DFT results

At the PBE level, the (11$\bar{2}$0) facet of Ag1 Ga1 O2 (#156) (4.7 Å film) shows an ionization energy of 6.1 eV.

At the PBEsol+D3 level, the (11-20) surface of MgZnO2 (P3m1) (8.2 Å film) shows an ionization energy of 5.5 eV.

According to PBE+U, the (010) facet of ordered Zr$_{0.5}$Ti$_{0.5}$O$_2$ (#11) (7.7 Å film) has an ionization energy of 7.2 eV.

At the r2SCAN level, the (010) facet of Be1 Hg1 Te3 Zn1 (#8) (6.4 Å film) shows an ionization energy of 5.4 eV.

At the PBEsol level, the (110) facet of Ge1 Te4 Zr1 (#36) (3.8 Å film) shows an ionization energy of 5.1 eV.

According to PBE0@PBE, the (11$\bar{2}$0) facet of ordered Al$_{0.5}$Ga$_{0.5}$N (#156) (7.9 Å film) has an ionization energy of 7.0 eV.

At the HSE06 level, the (100) facet of ordered Hf$_{0.5}$Ti$_{0.5}$O$_2$ (#113) (9.5 Å film) shows an ionization energy of 8.6 eV.

At the PW91 level, the (11$\bar{2}$0) facet of Cl1 H1 Li2 (#166) (8.3 Å film) shows an ionization energy of 5.3 eV.

According to HSE06@PBE, the (10$\bar{1}$0) facet of wurtzite InP (#186) (10.8 Å film) has an ionization energy of 5.5 eV. Experimentally, InP (F-43m) has an ionisation energy of 5.7 eV (sum of gap and electron affinity).

According to HSE06, the (11$\bar{2}$0) facet of Cd1 Hg1 S1 Te1 (#156) (8.7 Å film) has an ionization energy of 6.0 eV.

At the PBE level, the (11$\bar{2}$0) facet of ordered AlAs$_{0.5}$Sb$_{0.5}$ (#160) (6.3 Å film) shows an ionization energy of 5.0 eV.

According to PBEsol, the (11$\bar{2}$0) facet of ordered Hg$_{0.5}$Zn$_{0.5}$S (#156) (5.9 Å film) has an ionization energy of 6.0 eV.